DFT results

formula & symmetry & theory & remark & energy relative to the Pnma structure [meV/atom] \\
\hline
platinum silicide & P6$_{3}$mc & PBE & doubtful: it includes the strain energy of another functional's geometry & 284.1 \\
anatase titania & - & r2SCAN & doubtful: it includes the strain energy of another functional's geometry & -74.11 \\
strontium stannate & Imma & SevenNet-l3i5 (machine-learned potential) & - & 5.55 \\
chromium monophosphide & P$\bar{6}$m2 & r2SCAN & doubtful: it includes the strain energy of another functional's geometry & 36.98 \\
nickel monosilicide & P6$_{3}$/mmc & LAK & doubtful: it includes the strain energy of another functional's geometry & 480.9 \\
boehmite (HAlO$_{2}$) & Cmc2$_{1}$ & PBE+D3(BJ) & - & 9.01 \\
rock-salt tin(II) sulfide & Fm$\bar{3}$m & LDA (VWN) & doubtful: it includes the strain energy of another functional's geometry & 25.58 \\
germanium difluoride & Fm$\bar{3}$m & PBE & doubtful: it includes the strain energy of another functional's geometry & 119.7 \\
tin monoselenide & F$\bar{4}$3m & SevenNet-0 (machine-learned potential) & doubtful: it includes the strain energy of another functional's geometry & 191.5 \\
α-calcium fluoride & - & r2SCAN & doubtful: it includes the strain energy of another functional's geometry & -38.30 \\
CaCO3 & Ama2 & r2SCAN & - & 33.52 \\
barium carbonate & C2/m & SCAN & doubtful: it includes the strain energy of another functional's geometry & 33.63 \\
barium iodide & P$\bar{3}$m1 & r2SCAN & doubtful: it includes the strain energy of another functional's geometry & 63.83 \\
ZrSi & P63/mmc & vdW-DF-cx & - & 785.8 \\
PtGe & P63mc & MS2 & doubtful: it includes the strain energy of another functional's geometry & 406.9 \\
LiMnPO4 & R-3 & PBE+U & not the ground state; doubtful: it includes the strain energy of another functional's geometry & 84.03 \\